Computed values

We ran r2SCAN on a Zn atom (bonded to 4 O; 3.64 Å from the defect) at an O vacancy holding one H (charge +1; as H on metal; the missing O was bonded to 1 In and 4 Zn; nearest metals Zn at 1.8 Å, Zn at 2.2 Å, In at 2.2 Å, Zn at 2.6 Å and Zn at 2.7 Å) in amorphous oxide of In and Zn in the atomic ratio 1:5 (remark: not checked against measurements; a learned potential made the glass; without the cell's charged background, about 0.2 eV higher per unit of positive charge; with the core hole its sign may differ) and found that its initial-state zinc 1s core-electron binding energy minus its mean value in the film without defects is 0.08 eV and its Zn 1s BE shift (initial state only, same atom, defective minus pristine) is 0.00 eV.

When a Zn atom (bonded to 6 O; to 4 O without the defect; 3.64 Å from the defect) at interstitial H (charge -1; as H on metal; nearest metals In at 1.8 Å, In at 1.9 Å, Ga at 3.1 Å, Ga at 3.2 Å and Zn at 3.4 Å) in glassy InGaZnO4 is calculated with r2SCAN (remark: not checked against measurements; a learned potential made the glass; usually not the lowest form at this charge; includes a lasting rearrangement of the glass; without the cell's charged background, about 0.2 eV higher per unit of positive charge; with the core hole its sign may differ), the initial-state zinc 1s core-electron binding energy minus its mean value in the film without defects is -0.28 eV and the Zn 1s BE shift (initial state only, same atom, defective minus pristine) is -0.13 eV.